DFT results

- amorphous SiO2 with 4.1 OH/nm², reaction O-H* + Ru(PhEt)(Et-chd) → O-Ru(PhEt)(Et-chd·H)* (Ru(PhEt)(Et-chd) = (1-ethyl-1,4-cyclohexadiene)(ethylbenzene)ruthenium) at a full inhibitor layer of (dimethylamino)trimethylsilane (bound by SiMe3(NMe2) + H* → SiC3H9* + C2H7N; 2.8 per nm²), less one molecule per cell,, 1.45 nm² cell: r2SCAN+rVV10 (remark: an unconfirmed saddle; one patch of a glass that a learned potential made; the slab has a lower form) q_Bader of the reacting O atom at the transition state -1.55 e, q_Bader of the reacting H atom at the transition state 0.15 e, q_Bader of the reacting Ru atom at the transition state 0.72 e, q_Bader of the reacting C atom at the transition state -0.11 e
- amorphous HfO2 with 6.7 OH per nm², reaction O-[C3H7Cl2Si]* + Hf(NMe2)4 → O-Hf(NMe2)3* + [C3H7Cl2Si]NMe2* (Hf(NMe2)4 = tetrakis(dimethylamido)hafnium) at a full inhibitor layer of trichloro(propyl)silane (bound by Si(nPr)Cl3 + H* → SiC3H7Cl2* + HCl; 2.5 per nm²), 1.19 nm² cell: r2SCAN+rVV10 (remark: one patch of a glass that a learned potential made) q_Bader of the reacting O atom at the transition state -1.34 e, q_Bader of the reacting Si atom at the transition state 2.91 e, q_Bader of the reacting Hf atom at the transition state 2.49 e, q_Bader of the reacting N atom at the transition state -1.48 e
- clean α-Al2O3(0001) surface, etch step CH3Cl(g) → CH3 (on 1 O) + Cl (on 1 Al) (CH3Cl breaking its C-Cl bond), 1.37 nm² cell: r2SCAN+rVV10 q_Bader(O, reacting atom) at the TS -1.58 e, q_Bader(Al, reacting atom) at the TS 2.56 e, q_Bader(C, reacting atom) at the TS 0.07 e, q_Bader(Cl, reacting atom) at the TS -0.65 e